Calculations on the reaction CO* → C* + O* on Ru(0001) precovered with 5.9 CO per nm² (1.02 nm² cell) with harmonic transition-state theory on RPBE//rev-vdW-DF2 (remark: any barrier to entering the layer is left out) yield a log10 of the unblocked reaction probability per gas-surface encounter at 300 °C (no blocking by the layer) of -12.7.
With harmonic transition-state theory on r²SCAN+rVV10//rev-vdW-DF2, we obtain for the reaction Mo((CH3)3CN)2(N(CH3)2)2* → Mo((CH3)3CN)(N(CH3)2)2* + (CH3)3CN* on Mo(110) precovered with 9.1 NH per nm² (supercell area of 1.75 nm²) (remark: the same calculation in rev-vdW-DF2 missed its lab check on clean surfaces' barriers; the layer rearranges into a higher form than its reference, and a lower one may exist; may be too fast, as any rise to the separated fragments isn't counted) a log10 of the unblocked reaction probability per gas-surface encounter at 300 °C (no blocking by the layer) of -11.1.
Calculations on the elementary step CH₃CH(CH₃)OH* → CH₃C(CH₃)OH* + H* on CO-covered Rh(111) with 9.9 preadsorbed CO per nm² (supercell area of 1.01 nm²) with harmonic transition-state theory on r²SCAN+rVV10//rev-vdW-DF2 (remark: the same calculation in rev-vdW-DF2 missed its lab check on clean surfaces' barriers; the barrier may be too low, as DFT didn't follow the whole path; any barrier to entering the layer is left out; the slab's lower magnetic state isn't used; may be too fast, as any rise to the separated fragments isn't counted) yield a log10 of the unblocked reaction probability per gas-surface encounter at 300 °C (no blocking by the layer) of -1.7.